Calculated properties

InK₄I₃Br₂ (space group C2/m) was studied in SCAN (remark: doubtful: it includes the strain energy of another functional's geometry), where its enthalpy of mixing ΔH_mix from the I4/m end members K₄InBr₅ and K₄InI₅ equals 8.569 meV/atom.